When Li3Co5Fe2Se10 (P-4m2) is calculated with r2SCAN meta-GGA, the misfit strain for the best symmetry-preserving match to Fe(001) is 4.1 %, the minimum coincidence cell area A_min on Fe(001) (misfit ≤ 2%) is 74 Å² and the strain ε at the optimal simple lattice match with Fe(001) is 4.1 %.
We ran r2SCAN meta-GGA on Mn2IrTe (P4/nmm) and found that its misfit strain for the best symmetry-preserving match to Fe(001) is 1.5 %, its minimum coincidence cell area A_min on Fe(001) (misfit ≤ 2%) is 16 Å² and its strain ε at the optimal simple lattice match with Fe(001) is 1.5 %.
We ran r²SCAN+U on MnO (P42/mnm) and found that its misfit strain for the best symmetry-preserving match to Fe(001) is 0.4 %.
We ran r2SCAN meta-GGA on Mn2RuTlTe (P4/nmm) and found that its misfit strain for the best symmetry-preserving match to Fe(001) is 1.5 %, its minimum coincidence cell area A_min on Fe(001) (misfit ≤ 2%) is 16 Å² and its strain ε at the optimal simple lattice match with Fe(001) is 1.5 %.
When Mn4Ru2TlTe2 (I4/mmm) is calculated with r2SCAN meta-GGA, the misfit strain for the best symmetry-preserving match to Fe(001) is 1.6 %, the minimum coincidence cell area A_min on Fe(001) (misfit ≤ 2%) is 16 Å² and the strain ε at the optimal simple lattice match with Fe(001) is 1.6 %.
When Sr2MnO4 (I4/mmm) is calculated with r2SCAN meta-GGA, the misfit strain for the best symmetry-preserving match to Fe(001) is 7.2 %, the minimum coincidence cell area A_min on Fe(001) (misfit ≤ 2%) is 74 Å², the lattice mismatch strain with Fe(001) for the best simple match that retains symmetry is 7.2 % and the strain ε at the optimal simple lattice match with Fe(001) is 7.2 %.
We ran r2SCAN meta-GGA on LaMnSiF (P4/nbm) and found that its misfit strain for the best symmetry-preserving match to Fe(001) is 1.6 %, its minimum coincidence cell area A_min on Fe(001) (misfit ≤ 2%) is 33 Å², its lattice mismatch strain with Fe(001) for the best simple match that retains symmetry is 1.6 % and its strain ε at the optimal simple lattice match with Fe(001) is 1.6 %.
We ran r2SCAN meta-GGA on La2Mn2O3Se2 (I4/mmm) and found that its misfit strain for the best symmetry-preserving match to Fe(001) is 1.4 %, its minimum coincidence cell area A_min on Fe(001) (misfit ≤ 2%) is 16 Å², its lattice mismatch strain with Fe(001) for the best simple match that retains symmetry is 1.4 % and its strain ε at the optimal simple lattice match with Fe(001) is 1.4 %.
We ran r2SCAN meta-GGA on CuNi3O4 (Pm-3m) and found that its misfit strain for the best symmetry-preserving match to Fe(001) is 2.8 %, its minimum coincidence cell area A_min on Fe(001) (misfit ≤ 2%) is 140 Å², its lattice mismatch strain with Fe(001) for the best simple match that retains symmetry is 2.8 % and its strain ε at the optimal simple lattice match with Fe(001) is 2.8 %.
We ran r2SCAN meta-GGA on CaYMn2Si2 (P4mm) and found that its misfit strain for the best symmetry-preserving match to Fe(001) is 0.9 %, its minimum coincidence cell area A_min on Fe(001) (misfit ≤ 2%) is 16 Å², its lattice mismatch strain with Fe(001) for the best simple match that retains symmetry is 0.9 % and its strain ε at the optimal simple lattice match with Fe(001) is 0.9 %.
When Mg2NiCo2Se5 (P-4m2) is calculated with r2SCAN meta-GGA, the misfit strain for the best symmetry-preserving match to Fe(001) is 0.7 %, the minimum coincidence cell area A_min on Fe(001) (misfit ≤ 2%) is 16 Å² and the strain ε at the optimal simple lattice match with Fe(001) is 0.7 %.
We ran r2SCAN meta-GGA on Ba2TcO4 (I4/mmm) and found that its misfit strain for the best symmetry-preserving match to Fe(001) is 0.7 %, its minimum coincidence cell area A_min on Fe(001) (misfit ≤ 2%) is 16 Å², its lattice mismatch strain with Fe(001) for the best simple match that retains symmetry is 0.7 % and its strain ε at the optimal simple lattice match with Fe(001) is 0.7 %.